Simulation summary

HSE06 ΔSCF on r2SCAN+rVV10 geometries run on F-terminated amorphous HfO2 (6.7 F nm⁻²), Cl atom (bonded to B, and to Hf of the surface; Cl-B 1.87 Å, Cl-surface Hf 3.00 Å) of intact adsorbed BCl3, coverage 0.84 per nm² (remark: its lab check passed, but had no case like this; one small patch, and a learned potential made the glass; the surface is metastable, as it has a lower form) finished: Cl 2p3/2 binding energy (referenced to the vacuum level of the adsorbate-free surface, calibrated to one measured line) = 204.83 eV
r2SCAN ΔSCF on r2SCAN+rVV10 geometries run on bare β-Si3N4 (10-10) surface, Cl atom (bonded to Si of the surface; one of 2 alike) of reacted AlCl3 (split into AlCl (on N) and 2 × Cl (on Si)), coverage 0.76 per nm² (remark: its lab check passed, but had no case like this; other products may be lower) finished: Cl 2p3/2 binding energy (referenced to the vacuum level of the adsorbate-free surface, calibrated to one measured line) = 205.47 eV
PBEsol ΔSCF on r2SCAN+rVV10 geometries run on (100)-oriented Si0.5Ge0.5 with a bare surface (tilted dimers, p(2×2) superstructure), Cl atom (bonded to Ge of the surface) of reacted ClF3 (split into Cl (on Ge) and 3 × F (on Si)), coverage 0.82 per nm² (remark: one random arrangement of the alloy; other products may be lower) finished: Cl 2p3/2 binding energy (referenced to the vacuum level of the adsorbate-free surface, calibrated to one measured line) = 203.21 eV
HSE06 ΔSCF on r2SCAN+rVV10 geometries run on OCH3-functionalized α-cristobalite SiO2(101) (4.9 groups/nm²), Cl atom (bonded to Hf; one of 4 alike) of intact adsorbed HfCl4, coverage 0.61 per nm² (remark: its lab check passed, but had no case like this) finished: Cl 2p3/2 binding energy (referenced to the vacuum level of the adsorbate-free surface, calibrated to one measured line) = 203.01 eV
HSE06 ΔSCF on r2SCAN+rVV10 geometries run on hydroxylated anatase TiO2(001) slab with 4.7 terminally bound OH per nm² of surface, Cl atom (bonded to Si, and to Ti of the surface; one of 2 alike) of intact adsorbed SiHCl3, coverage 0.78 per nm² (remark: its lab check passed, but had no case like this; the real surface's full reconstruction is left out) finished: Cl 2p3/2 binding energy (referenced to the vacuum level of the adsorbate-free surface, calibrated to one measured line) = 204.67 eV
PBEsol ΔSCF on r2SCAN+rVV10 geometries run on hydroxylated (0001) surface of α-Al2O3 with a bridging OH density of 15.3 nm⁻², Cl atom (in ClTi; bonded to Ti) of the adsorbed product of the step O-H* + (O)2TiCl2* → (O)3TiCl* + HCl (earlier: TiCl4 binds at O-H and loses Cl as HCl, then the grafted group loses Cl as HCl to another O-H), coverage 0.73 per nm² (remark: its lab check passed, but had no case like this; the product may have lower forms) finished: Cl 2p3/2 binding energy (referenced to the vacuum level of the adsorbate-free surface, calibrated to one measured line) = 202.91 eV